Q: What does PET-OMAD-S (machine-learned potential) give for HfN2Zr (P4/mmm, #123)?
A: The B_0 is 255 GPa.

Task: estimate the SevenNet-0 (machine-learned potential) result for Na3Li2ReO6 (C2).
Answer: B_0 61 GPa

Q: What does PBE give for SrCa3 (Pm-3m)?
A: The B_0 is 15 GPa.

Task: estimate the MACE-MPA-0 (machine-learned potential) result for Co2Cu2Ni (Immm, #71).
Answer: B_0 160 GPa